Computed values

AgZn19Ge20N40 (P1, No. 1) / r2SCAN (remark: the magnetic order is undecided) / maximum local magnetic moment 0.26 Bohr magnetons / saturation magnetisation μ_0M_s 0.01 T / energy of the lowest non-ferromagnetic order relative to the ferromagnetic state 0.0 meV per magnetic atom